Calculations on phosphorus substituting for nitrogen (PN) (next to 2 Nb and 4 Ta) in Nb2TaCN2 [I4mm, tetragonal] (1 in 10) with PBEsol yield a substitution energy of 2.75 eV.

Calculations on La substituting for Sr in SrSi2 [P4132] (1 in 16) with PET-OMat-S (machine-learned potential) yield a substitution energy of -0.30 eV.

Calculations on Be substituting for Al (next to 4 As) in Al3PAs2 [I-4m2] (1 in 15) with r2SCAN yield a substitution energy of 1.65 eV.

Calculations on aluminum substituting for lead (AlPb) in Pb2ScTaO6 [Amm2, orthorhombic] (1 in 6) with PBE yield a substitution energy of -0.53 eV.

Calculations on Sn substituting for Sb in SrHfSb2Te2 [P4mm] (1 in 8) with PET-OMat-S+D3(BJ) (machine-learned potential) yield a substitution energy of 0.21 eV.

Calculations on germanium substituting for gallium (GeGa) (site 1 of 3) in Ga3AlN4 [Pm, monoclinic] (1 in 12) with LDA (remark: doubtful: it includes the strain energy of another functional's geometry) yield a substitution energy of 2.19 eV.

With PBEsol, we obtain for tin substituting for gallium (SnGa) in GaAlNP [P3m1, trigonal] (1 in 9) a substitution energy of 2.20 eV.

With PBEsol, we obtain for Hf substituting for Nb in NbMoCN [P3m1] (1 in 9) (remark: doubtful: it includes the strain energy of another functional's geometry) a substitution energy of -0.25 eV.

With PBEsol, we obtain for aluminum substituting for magnesium (AlMg) (site 2 of 3) in Mg3PAs [Pm, monoclinic] (1 in 18) a substitution energy of 0.93 eV.

Calculations on Cl substituting for O (site 2 of 3) in SnSi2O6 [C2] (1 in 24) with revPBE (remark: doubtful: it includes the strain energy of another functional's geometry) yield a substitution energy of 4.01 eV.

Calculations on niobium substituting for titanium (NbTi) (site 2 of 2) in ZrTi3Si8 [Cm, monoclinic] (1 in 6) with PW91 (remark: doubtful: it includes the strain energy of another functional's geometry) yield a substitution energy of 0.44 eV.

With PBEsol, we obtain for Cd substituting for Au (next to 5 In and 3 Sb) in Au2In3Sb [R3m] (1 in 8) a substitution energy of 0.77 eV.

Calculations on Na substituting for Ba in Ba2HfZrO6 [P4/mmm] (1 in 6) with PW91 (remark: doubtful: it includes the strain energy of another functional's geometry) yield a substitution energy of 4.82 eV.

Calculations on silver substituting for magnesium (AgMg) in MgZn2O3 [P-3m1, trigonal] (under +3% of biaxial strain in the (0001) plane ({111} on the underlying cubic axes), 1 in 4) with RPBE (remark: doubtful: it includes the strain energy of another functional's geometry) yield a substitution energy of 6.14 eV.

Calculations on tantalum substituting for germanium (TaGe) in GeSSe [P3m1, trigonal] (1 in 9) with PET-OMAD-S+D3(BJ) (machine-learned potential) yield a substitution energy of -1.75 eV.

With PET-OMAD-S (machine-learned potential), we obtain for antimony substituting for niobium (SbNb) in NbC [F-43m, cubic] (1 in 16) a substitution energy of 3.23 eV.

Calculations on hafnium substituting for scandium (HfSc) in CsCl-type ScAl (1 in 16) with PET-MAD-S 1.6 (machine-learned potential) yield a substitution energy of 0.47 eV.

With PBE, we obtain for gallium substituting for silicon (GaSi) in WSiC2 [R3m, rhombohedral] (1 in 7) (remark: doubtful: it includes the strain energy of another functional's geometry) a substitution energy of 0.98 eV.

Calculations on S substituting for Br in a sheet of MoAsBr (1 in 12) with PBEsol yield a substitution energy of -0.69 eV.

Calculations on Cd substituting for In (next to 3 As and 1 P) in In2PAs [R3m] (under +3% of biaxial strain in the (0001) plane ({111} on the underlying cubic axes), 1 in 14) with RPBE (remark: doubtful: it includes the strain energy of another functional's geometry) yield a substitution energy of 0.87 eV.

Calculations on N substituting for O in CsOs2O6 [I41/amd] (1 in 24) with r2SCAN yield a substitution energy of 2.23 eV.

Calculations on silver substituting for lithium (AgLi) in LiHg3 [P6_3/mmc, hexagonal] (1 in 6) with PET-OMat-S (machine-learned potential) yield a substitution energy of 1.18 eV.

Calculations on selenium substituting for nitrogen (SeN) (site 2 of 6) in ScAlN2 [P3m1, trigonal] (1 in 18) with PBE (remark: doubtful: it includes the strain energy of another functional's geometry) yield a substitution energy of 3.46 eV.

With MACE-MPA-0 (machine-learned potential), we obtain for bismuth substituting for silicon (BiSi) in thortveitite-type Y2Si2O7 (1 in 6) a substitution energy of 7.11 eV.